Task: estimate the r²SCAN+rVV10//rev-vdW-DF2 result for CpH adsorbed on Ni-terminated δ-Ni2Si(100) (axes b < a < c) precovered with 15.3 Si per nm² (A = 1.05 nm²) (remark: the same calculation in rev-vdW-DF2 missed its lab check on clean surfaces).
Answer: adsorption energy (negative if bound) -1.55 eV and change in adsorption energy from the clean surface (positive if weaker) 0.86 eV

Q: What does RPBE give for H2Se adsorbed on bare C54-TiSi2(001) (coverage 0.64 per nm², intact) (remark: not checked against measurements; the thin slab distorts; the surface is metastable, as it has a lower form; at best metastable, as a reacted form is lower in r2SCAN+rVV10)?
A: The adsorption energy (negative if bound) is -0.44 eV.

Q: What does r²SCAN+rVV10//rev-vdW-DF2 give for NiCl2 on Al/Ni-terminated NiAl(110) with 7.5 preadsorbed CH3 per nm² (A = 0.94 nm²) (remark: the same calculation in rev-vdW-DF2 missed its lab check on clean surfaces; the layer rearranges into a higher form than its reference, and a lower one may exist; the layer has a lower arrangement that the search missed)?
A: The adsorption energy (negative if bound) is -2.06 eV and the change in adsorption energy from the clean surface (positive if weaker) is 0.70 eV.

Q: What does optB88-vdW//rev-vdW-DF2 give for adsorbed HCHO on Mo(110) with preadsorbed C6H6 at 1.7 per nm² (A = 1.75 nm²) (remark: the same calculation in rev-vdW-DF2 missed its lab check on clean surfaces)?
A: The adsorption energy (negative if bound) is -2.35 eV.

Task: estimate the r²SCAN+rVV10//rev-vdW-DF2 result for NiCp(NO) adsorbed on Ni/Si-terminated NiSi(111) precovered with 1.9 (Cp) per nm² (A = 1.54 nm²) (remark: the same calculation in rev-vdW-DF2 missed its lab check on clean surfaces).
Answer: adsorption energy (negative if bound) -3.00 eV

Task: estimate the rev-vdW-DF2 result for Ru(CH3)Cp(CO)2 adsorbed on Ru(0001) precovered with 7.5 NH per nm² (A = 1.59 nm²) (remark: this method missed its lab check on clean surfaces; the layer has a lower arrangement that the search missed).
Answer: adsorption energy (negative if bound) -2.17 eV

Task: estimate the RPBE-D3//r²SCAN+rVV10 result for RuCp2 adsorbed on bare Ge(111), with adatoms and rest atoms (2×2) (coverage 0.60 per nm², intact) (remark: the same calculation in r2SCAN+rVV10 missed its lab check).
Answer: adsorption energy (negative if bound) -0.52 eV

Task: estimate the rev-vdW-DF2 result for a single F atom bound to the Si-terminated tetragonal WSi2(112) slab already carrying 12.9 O adatoms per nm² (A = 1.24 nm²) (remark: this method missed its lab check on clean surfaces; the surface itself rearranges; may include a further rebuilding of the surface).
Answer: adsorption energy (negative if bound) -5.79 eV and change in adsorption energy from the clean surface (positive if weaker) -0.13 eV

Q: What does r²SCAN+rVV10//rev-vdW-DF2 give for TaF5 adsorbed on Ta-precovered (17.9 nm⁻²) Al-terminated Al3Ta(110) (A = 1.4 nm²) (remark: the same calculation in rev-vdW-DF2 missed its lab check on clean surfaces; an adsorbed state may be short-lived; it may split as it lands)?
A: The adsorption energy (negative if bound) is -5.45 eV and the change in adsorption energy from the clean surface (positive if weaker) is -2.88 eV.

Q: What does RPBE//rev-vdW-DF2 give for Co(iPr-dad)2 adsorbed on Co/Si-terminated CoSi(100) precovered with 5.1 Cl per nm² (1.56 nm² cell, iPr-dad: 1,4-diisopropyl-1,4-diazabutadiene) (remark: the same calculation in rev-vdW-DF2 missed its lab check on clean surfaces)?
A: The adsorption energy (negative if bound) is 0.54 eV.

Task: estimate the rev-vdW-DF2 result for Rh(CH2CHCH2)(CO)2 adsorbed on Si-terminated MnP-type RhSi(011) (axes b < a < c) precovered with 7.6 I per nm² (1.58 nm² cell) (remark: this method missed its lab check on clean surfaces; an adsorbed state may be short-lived).
Answer: adsorption energy (negative if bound) -0.58 eV

Task: estimate the optB88-vdW//rev-vdW-DF2 result for atomic fluorine adsorbed on platinum (111) (remark: the same calculation in rev-vdW-DF2 missed its lab check).
Answer: adsorption energy (negative if bound) -3.08 eV and formation energy (against HF(g) and H2(g)) 0.72 eV